Simulation summary

| crystal | symmetry | functional | mean atomic volume [A^3/atom] |
|---|---|---|---|
| LuSrLiN<sub>2</sub> | P3m1 | DFT-r2SCAN | 15.3 |